{"compound": "amorphous In-Ga-Zn-O (In:Ga:Zn = 1:3:6)", "system": "Zn atom (bonded to 4 O; 2.51 Å from the defect) at an O vacancy (charge +2; the missing O was bonded to 1 Ga and 3 Zn; nearest metals Zn at 2.2 Å, Ga at 2.3 Å, Zn at 2.5 Å, Zn at 2.6 Å and Ga at 3.1 Å)", "method": "HSE06 on r2SCAN geometries", "remark": "such values missed their lab check; a learned potential made the glass; includes a lasting rearrangement of the glass; the sign means little, as η is near 1", "C_Q (e²qQ/h) of ⁶⁷Zn [MHz]": -24.9}
{"compound": "amorphous In-Zn-O with In:Zn = 1:5", "system": "Zn atom (bonded to 4 O; 1.73 Å from the defect) at an O vacancy (charge +2; the missing O was bonded to 1 In and 3 Zn; nearest metals Zn at 1.7 Å, Zn at 1.9 Å, Zn at 2.5 Å, In at 2.7 Å and Zn at 3.3 Å)", "method": "LAK on r2SCAN geometries", "remark": "such values missed their lab check; a learned potential made the glass; includes a lasting rearrangement of the glass", "C_Q (e²qQ/h) of ⁶⁷Zn [MHz]": 11.1}
{"compound": "amorphous In-Zn-O with In:Zn = 1:1", "system": "Zn atom (bonded to 4 O; 2.82 Å from the defect) at interstitial H (charge -1; as a hydroxyl; nearest metals Zn at 2.4 Å, Zn at 2.5 Å, Zn at 2.8 Å, Zn at 2.8 Å and Zn at 2.8 Å)", "method": "DFT (r2SCAN)", "remark": "such values missed their lab check; a learned potential made the glass; it may ionize in a larger cell; metals trap two of the electrons, and in HSE06 such forms are almost never as stable as charge +1", "C_Q (e²qQ/h) of ⁶⁷Zn [MHz]": 26.0, "η (EFG)": 0.65}
{"compound": "amorphous Ga-Zn-O with Ga:Zn = 1:2", "system": "Zn atom (bonded to 3 O; to 4 O without the defect; 3.63 Å from the defect) at interstitial H (charge -1; as a hydroxyl; nearest metals Zn at 2.5 Å, Zn at 2.6 Å, Ga at 2.7 Å, Zn at 2.7 Å and Ga at 2.7 Å)", "method": "DFT (r2SCAN)", "remark": "such values missed their lab check; a learned potential made the glass; metals trap two of the electrons, and in HSE06 such forms are almost never as stable as charge +1; includes a lasting rearrangement of the glass; the sign means little, as η is near 1", "C_Q (e²qQ/h) of ⁶⁷Zn [MHz]": 38.6, "η (EFG)": 0.90}